DFT results

formula & symmetry & method & volume per atom [Å3/atom] \\
\hline
KGe2H & P3m1 & DFT-r2SCAN & 21.7 \\
SnB5O7F3 & Cmc2_1 & DFT-r2SCAN & 10.9 \\